First-principles data

LiAsBr4 [C2/c] was studied in r²SCAN+rVV10, where its mean electron effective mass equals 2.20 m_e. Within r²SCAN+rVV10, S4SbU [P2/m, no. 10] is found to have a mean electron effective mass of 9.10 m_e. BiNa2Se4Tl [P2/m, no. 10] was studied in r²SCAN+rVV10, where its mean electron effective mass equals 0.28 m_e. Within r2SCAN, tetragonal lanthanum vanadate [I41/amd, no. 141] is found to have a mean electron effective mass of 1.30 m_e. CsH6Rb5 [C2/m, no. 12] was studied in r²SCAN+rVV10, where its mean electron effective mass equals 0.50 m_e. O9ScV3 [C2/c, no. 15] was studied in r2SCAN, where its mean electron effective mass equals 2.00 m_e. FO3Ra2Sc [I4mm, no. 107] was studied in r2SCAN, where its mean electron effective mass equals 0.49 m_e. AlPS4 (aluminum thiophosphate) [I-4, no. 82] was studied in r2SCAN, where its mean electron effective mass equals 0.88 m_e. MoN3Ra [C2/m, no. 12] was studied in r2SCAN, where its mean electron effective mass equals 3.10 m_e. Within r²SCAN+rVV10, Li2Rb2Te4Zr [C222, no. 21] is found to have a mean electron effective mass of 1.30 m_e. H5K2Mn [P4/mmm, no. 123] was studied in r2SCAN, where its mean electron effective mass equals 1.30 m_e. Cr3La2MoO12Sr2 [C2/m, no. 12] was studied in r²SCAN+U, where its mean electron effective mass equals 2.90 m_e.